First-principles data

Compound, Symmetry, System, Functional, Remark, Result
aqueous-phase rupture of the Si–O linkage by the HF2⁻ ion in aluminum silicate modeled as the cluster Si(OH)3-OAl(OH)2(H2O), -, "3 additional explicit H₂O, etchant at 1 mol L⁻¹, associative reaction path", PBE0-D3(BJ)/SMD//B3LYP-D4, "this method missed its lab check; the metal has fewer neighbors than in many solids, so may react far more easily than its film; the metal may hold too few waters; forms with a further bridge, which can be much lower, were left out", "log10 of the Eyring rate per bond in s⁻¹ (25 °C, 1 mol/L of etchant) 3.3"
"otherwise clean Si0.5Ge0.5(001)(2×1) of an unrelaxed epilayer lattice-locked to silicon, −2.0% biaxial strain", -, "reaction PHC(CH3)3* → PC(CH3)3* + H* (decomposition of an adsorbed fragment; the group's H moves to a surface Ge atom that is three or more bonds from its site, and its P atom bonds to a surface Si atom that is two bonds from its site) at the two atoms of one dimer (Si-PHC(CH3)3 and Si-H), 2.36 nm² surface cell", HSE06-D3(BJ)//r2SCAN+rVV10, "r2SCAN+rVV10 missed its lab check on barriers; may be too high, as neighbouring dimers tilt alike at a saddle; one random arrangement of the alloy", activation barrier 1.21 eV; reverse barrier 1.25 eV
amorphous Si36O75H6 cell representing SiO2 with one OH per six silicon atoms, -, "one NO molecule, at the bottleneck of one simulation cell, centered 1.18 Å from the nearest atom of the unperturbed glass, shortest guest–host contact O···H 2.03 Å", r2SCAN on r2SCAN+rVV10 geometries, "not checked against measurements; the glass is a bond-switching model; the search can miss sites where the gas takes an electron or reacts; what the saddle joins is unconfirmed; the top is approximate, as no saddle converged", "barrier to permeation (highest point of the easiest path through the glass, relative to the free gas) 0.74 eV; barrier to diffusion (highest point of the easiest path through the glass, relative to the lowest site) 0.86 eV"
hexagonal TaN, #187, "cleavage fracture on a (10-10) plane decorated with Si_N substitutional defects, WC prototype, Si coverage 2.95 nm⁻², i.e. 1 Si per 4 primitive in-plane cells, charge-neutral supercell, cut through an interplanar gap of 1.70 Å, one face N-terminated and the other Ta-terminated", r2SCAN+rVV10 on r2SCAN geometries, "not checked against measurements; r2SCAN probably overstates the clean faces' magnetism; the clean faces are a reconstruction, which may need heat to form", "change in the relaxed work of separation per Si atom (its segregation energy from the crystal to the new surface, negative if it embrittles) -3.31 eV; relative change in the relaxed work of separation (from the pure crystal's) -31.7 %; relaxed work of separation (both faces together) 3.37 J/m²"
reaction Ru(CH2CHCHCH2)(PhEt)* → Ru(CH2CHCHCH2)* + PhEt* on Ru(10-15) precovered with 5.9 O per nm², -, "1.69 nm² cell, PhEt: ethylbenzene", harmonic transition-state theory on RPBE//rev-vdW-DF2, "the layer rearranges into a higher form than its reference, and a lower one may exist; the search may have missed a lower arrangement of the layer; a lower path, on which other bonds change too, may exist; only an estimate, as no saddle converged; may be too fast, as any rise to the separated fragments isn't counted", "log10 of the forward rate constant in s⁻¹ (200 °C) 4.6; log10 of the forward rate constant in s⁻¹ (300 °C) 6.0; log10 of the forward rate constant in s⁻¹ (400 °C) 7.0; log10 of the reaction probability per collision from the gas (300 °C, if the layer doesn't block it) -11.5"
OH-terminated α-cristobalite SiO2(101) with 4.9 single Si-OH groups per nm², -, "band of the torsion of OH bonded to Si (one mode per cell) at the reacting site after the step O-H* + HfCp(NMe2)3 → O-Hf(NMe2)3* + CpH, cell area 1.6 nm²", r2SCAN+rVV10, such values missed their lab check in r2SCAN+rVV10; the product may have lower forms, harmonic wavenumber 1017 cm-1; harmonic wavenumber with D in place of H 724 cm-1
amorphous GaZnO_x (Ga/Zn = 5/1), -, "Ga atom (bonded to 4 O; 3.97 Å from the defect) at interstitial H (charge -1; as a hydroxyl; nearest metals Ga at 2.4 Å, Ga at 2.5 Å, Zn at 2.8 Å, Ga at 2.9 Å and Ga at 3.0 Å)", LAK on r2SCAN geometries, "such values missed their lab check; a learned potential made the glass; metals trap two of the electrons; includes a lasting rearrangement of the glass; the sign means little, as η is near 1", quadrupole coupling C_Q of ⁷¹Ga -8.0 MHz
"hydroxylated α-Al2O3(0001), with 15.3 bridging OH per nm²", -, "C atom (in C9H24N3Zr; bonded to 3 H and N; one of 3 alike) of the adsorbed product of the step O-H* + Zr(NEtMe)4 → O-Zr(NEtMe)3* + HNEtMe, coverage 0.73 per nm²", r2SCAN ΔSCF on r2SCAN+rVV10 geometries, not checked against measurements; the product may have lower forms, "core-level C 1s binding-energy shift (relative to C bonded to 3 H and N in gaseous Zr(NEtMe)4, a mean over 4 such atoms) -1.42 eV; initial-state part of the C 1s shift (relative to C bonded to 3 H and N in gaseous Zr(NEtMe)4, a mean over 4 such atoms) -0.69 eV; final-state (screening) part of the C 1s shift (relative to C bonded to 3 H and N in gaseous Zr(NEtMe)4, a mean over 4 such atoms) -0.73 eV"
otherwise H-saturated Ge(001)(2×1), -, "reaction Si3H8(g) → Si2H5* + SiH3* (dissociative adsorption; Si2H5 goes to the Ge atom and SiH3 to the Sn atom) at the two atoms of one dimer (bare Ge and bare Sn), 2.56 nm² surface cell", r2SCAN+rVV10, one fragment hasn't reached its own site; other bonds change too, zero-point correction to the reaction energy (from the separated reactants to the product) 0.05 eV
tetragonal ZrSiO4, #141, "germanium diffusing interstitially, path: the lowest for long-range travel along one line, charge +4", DFT-r2SCAN, depends on the cell's size; a rival form or path lies close; not checked against measurements, migration volume (positive if pressure raises the barrier) -2.9 Å³; slope of the migration barrier with tensile biaxial strain in the (001) plane 2 meV/%; slope of the migration barrier with tensile strain under uniaxial stress along [100] (minimum over orientations) -76 meV/%; slope of the migration barrier with tensile strain under uniaxial stress along [100] (maximum over orientations) 78 meV/%
3C-SiC (F-43m) with Cd on 3.12% of the C sites (1.5×10²¹ cm⁻³), -, "periodic array of neutral dopants, at the undoped r2SCAN lattice, no spin-orbit coupling", LAK on r2SCAN geometries, not checked against measurements; its carriers are neither clearly free nor bound, calculated mean energy of the lowest majority-spin impurity band in the gap (above the valence band edge) 1.66 eV; calculated bottom of the lowest majority-spin impurity band in the gap (above the valence band edge) 1.52 eV; calculated top of the lowest majority-spin impurity band in the gap (above the valence band edge) 1.99 eV; filling of the lowest majority-spin impurity band in the gap 100 %; share on Cd of the lowest majority-spin impurity band in the gap 29 %; share on Cd's neighbors of the lowest majority-spin impurity band in the gap 28 %
elementary step Al(CH3CH(CH2)CH3)2* + NiCl2* → Al(CH3CH(CH2)CH3)2Cl* + NiCl* over NiAl(100) with Al termination, -, -, harmonic transition-state theory on RPBE//rev-vdW-DF2, -, "log10 of the forward rate constant in s⁻¹ (200 °C, per site at unit coverages) 6.4; log10 of the forward rate constant in s⁻¹ (300 °C, per site at unit coverages) 7.5; log10 of the forward rate constant in s⁻¹ (400 °C, per site at unit coverages) 8.3; log10 of the backward rate constant in s⁻¹ (300 °C, per site at unit coverages) 8.6"
isolated Zr adatom at the A step of stepped Ag(111) (square microfacet), -, -, transition-state theory on PBEsol with r2SCAN+rVV10's prefactor, "the same calculation in r2SCAN+rVV10 missed its lab check on barriers; the adatom is metastable, as it's lower once it enters or rearranges the surface; functionals disagree on its spin; only a scale, as the barrier is under 3 kT", rate per path of hopping on the terrace (25 °C) 4.7e+11 s⁻¹; rate per path of hopping on the terrace (100 °C) 6e+11 s⁻¹; rate per path of hopping on the terrace (250 °C) 7.8e+11 s⁻¹; rate per path of hopping on the terrace (400 °C) 9e+11 s⁻¹
wurtzite GaN, P63mc, "Al on Ga's site next to a vacancy of Ga, charge -3, C1 symmetry, further mode above the host's phonon bands: the 3rd highest of 3, largest on an N with 3 Ga as neighbours", DFT-r2SCAN, -, harmonic wavenumber 788 cm-1
gaseous GaMe3(NH3), -, name: amminetrimethylgallium, binary-encounter-Bethe (BEB) theory on G0W0 levels//ωB97X-D3(BJ), not checked against measurements, total electron-impact ionization cross section at 70 eV 17.0 Å²; total electron-impact ionization cross section at 100 eV 16.5 Å²; total electron-impact ionization cross section at 200 eV 13.2 Å²; total electron-impact ionization cross section at 500 eV 7.93 Å²; total electron-impact ionization cross section at 1000 eV 4.90 Å²
free-standing monolayer h-BN with a triangular 16-atom hole (ten B and six N) whose 12 rim atoms are replaced by O, -, supercell of the sheet containing 112 atoms, r2SCAN+rVV10, -, net spin moment 0.00 μB; radius of the widest straight channel through the sheet (to the nuclei) 3.88 Å; out-of-plane buckling 0.17 Å; largest displacement of an atom as the defect relaxes 0.14 Å
scission of the Si-N bond of Si(OH)3-NHSi(NH2)3 (a Si3N4 model cluster) by HF2⁻ in aqueous solution, -, "3 additional explicit H₂O, etchant at 1 mol L⁻¹, associative reaction path", ωB97M-V/SMD//B3LYP-D4, this method missed its lab check; the vibrations don't confirm a saddle, electronic energy of the second transition state relative to the separated reactants (Si-N breaks) -73.1 kJ/mol
cubic HfN, #225, "osmium diffusion via vacancies, substituting for Hf, as a complex with a vacant Hf site", DFT-r2SCAN, -, Bader charge of Os (in the lowest state) 0.84 e; magnetic moment of Os (in the lowest state) 0 μB; relaxation volume (in the lowest state) -5.8 Å³; shortest Os-N distance (in the lowest state) 2.20 Å
amorphous InZnO_x (In/Zn = 1/3), -, "Zn atom (bonded to 3 O; to 4 O without the defect; 2.35 Å from the defect) at an O vacancy (charge +2; the missing O was bonded to 1 In and 3 Zn; nearest metals Zn at 2.3 Å, Zn at 2.3 Å, Zn at 2.5 Å, In at 2.5 Å and Zn at 3.1 Å)", LAK on r2SCAN geometries, such values missed their lab check; a learned potential made the glass; includes a lasting rearrangement of the glass, quadrupole coupling C_Q of ⁶⁷Zn 50.9 MHz
Ge vacancy near the SiO2/Si0.75Ge0.25(001) interface (Si0.75Ge0.25 strained to Si), -, "2.1 Å from interface 1 on the Si0.75Ge0.25 side, at a site with 1 Ge and 3 Si nearest neighbours", HISS, one site in one model; the defect moves or rebonds away from this site; includes a wider rearrangement of the stack; its rebonding leaves an atom further out short of a bond; the same calculation in HSE06 missed its lab check, effective correlation energy U (charge 0) 0.58 eV; effective correlation energy U (charge -1) 1.00 eV
the reaction SiHBr2* → SiHBr* + Br* on Si-terminated hexagonal MoSi2(10-11), -, -, RPBE//rev-vdW-DF2, not checked against measurements; the surface itself rearranges; a bond is so stretched that an adsorbate may be little more than its pieces, reaction energy (each species adsorbed separately) -0.60 eV
Rh(100) + 3.5 Cl/nm² (adsorbed on the bare surface), -, "reaction 1/2 Cl2(g) → Cl(surface), 1.15 nm² surface cell", rev-vdW-DF2//r2SCAN+rVV10, r2SCAN+rVV10 missed its lab check, mean reaction energy (from zero up to this coverage) -2.37 eV; mean reaction energy (from 0.9 per nm² up to this coverage) -2.35 eV
aminated m-HfO2(001) with 3.8 bridging NH2/nm² and 3.8 bridging OH/nm², -, "O atom (in C7H5CoO2; bonded to C, and to 2 Hf of the surface) of reacted CoCp(CO)2 (turned into C7H7CoNO2 (with NH2 from the slab, on Hf)), adsorbed at an areal density of 0.95/nm²", r2SCAN ΔSCF on r2SCAN+rVV10 geometries, "its lab check passed, but had no case like this; the surface is metastable, as it has a lower form; other products may be lower; less sure, as electrons probably drifted into a level that the hole pulls down", "core-level O 1s binding energy (from the vacuum level of the adsorbate-free surface, calibrated to one measured line) 536.34 eV; core-level O 1s binding-energy shift (relative to the substrate's own line) 1.63 eV; final-state (screening) part of the O 1s shift (relative to the substrate's own line) 0.56 eV"
amorphous oxide with a metal composition of In:Ga:Zn = 2:1:3, -, "Zn atom (bonded to 4 O; 3.23 Å from the defect) at an O vacancy holding one H (charge -1; as H on metal; the missing O was bonded to 1 In and 2 Zn; nearest metals Zn at 1.2 Å, In at 1.8 Å, Zn at 2.0 Å, Zn at 3.2 Å and Zn at 3.3 Å)", LAK on r2SCAN geometries, "such values missed their lab check; a learned potential made the glass; it may ionize in a larger cell; metals trap two of the electrons, and in HSE06 such forms are almost never as stable as charge +1; the sign means little, as η is near 1", quadrupole coupling C_Q of ⁶⁷Zn 10.9 MHz
amorphous InZnO_x (In/Zn = 1/2), -, "O atom (bonded to 1 In and 3 Zn; 3.68 Å from the defect) at interstitial H (charge -1; as a hydroxyl; nearest metals Zn at 2.2 Å, Zn at 2.4 Å, Zn at 2.5 Å, In at 2.7 Å and In at 2.7 Å)", LAK on r2SCAN geometries, "such values missed their lab check; a learned potential made the glass; metals trap two of the electrons, and in HSE06 such forms are almost never as stable as charge +1; includes a lasting rearrangement of the glass", quadrupole coupling C_Q of ¹⁷O -3.35 MHz
cubic AuAl2, #225, "isolated [110] wire in vacuum, 0.77 nm in diameter,, wire stoichiometry Al7Au4, 11 atoms in the 1D unit cell, temperature 300 K, axial current flow", PBEsol on rescaled r2SCAN geometries, not checked against measurements, ballistic conductance 4.63 G₀; ballistic conductance per cross-sectional area 0.769 ×10¹⁵ S/m²; ratio to the bulk's ballistic conductance per area 1.07; ratio to the bulk's conductivity (at the same constant relaxation time) 0.975
adsorbed N2 on Ir(111) with preadsorbed CO at 7.8 per nm², -, surface cell area 1.03 nm², r2SCAN+rVV10//rev-vdW-DF2, the same calculation in rev-vdW-DF2 missed its lab check on clean surfaces, adsorption energy (negative if bound) -0.37 eV; change in adsorption energy from the clean surface (positive if weaker) 0.41 eV
beta-Ga2O3, C2/m, "Cd on Ga's site, charge 0, spin 1/2, on the Ga site with 6 O at a mean 2.00 Å, about C1 symmetry, nucleus: O with 2 Ga at 1.88 to 2.02 Å and 1 Cd at 2.17 Å, with the most spin", r2SCAN on HSE06 geometries, -, quadrupole coupling eQVzz/h of ¹⁷O -6.49 MHz; net spin on the atom (in its Voronoi cell) 0.392 electrons
a single Sn adatom at a close-packed step of V(110), -, -, transition-state theory on r2SCAN+rVV10 with PBEsol's prefactor, "this method missed its lab check on barriers; the search for paths was incomplete; the program warned about an electronic state; the prefactor is assumed, and may be tenfold off", rate per path of descending the step by exchange (25 °C) 2.2e+09 s⁻¹; rate per path of descending the step by exchange (100 °C) 7.4e+09 s⁻¹; rate per path of descending the step by exchange (250 °C) 3e+10 s⁻¹
amorphous InGaO_x (In/Ga = 3/1), -, "O atom (bonded to 3 In; 2.99 Å from the defect) at an O vacancy (charge 0; the missing O was bonded to 2 In and 1 Ga; nearest metals In at 1.6 Å, Ga at 1.6 Å, In at 2.3 Å, In at 3.2 Å and Ga at 3.5 Å)", DFT-r2SCAN, not checked against measurements; a learned potential made the glass; with the core hole its sign may differ, initial-state O 1s binding-energy shift (relative to its element's mean in the defect-free film) -0.04 eV; initial-state O 1s binding-energy shift (relative to the same atom without the defect) 0.23 eV
interstitial hydrogen near the interfaces of SiO2 with the two polar faces of Al0.25Ga0.75N, -, "1.5 Å on the a-SiO2 side of interface 1, Al0.25Ga0.75N(0001) metal face, +1 state bonded to 1 N, -1 state bonded to 1 Al", DFT-HSE06, one site in one model, "net spin moment (charge state -1) 0.00 μB; length of the H atom's shortest bond, to Al (charge state -1) 1.544 Å; intrinsic atomic orbital (IAO) charge of the H atom (charge state -1) -0.21 e"
oxidative addition reaction IrCl3 + SiH2Cl2 → IrH(SiHCl2)Cl3 in the gas phase, -, -, ωB97M-V//ωB97X-D3(BJ), this method missed its lab check on activation energies; strong spin-orbit coupling is left out, "transition-state enthalpy at 298 K (relative to the separated reactants, triplet path, step 2 of 2) -62.9 kJ/mol"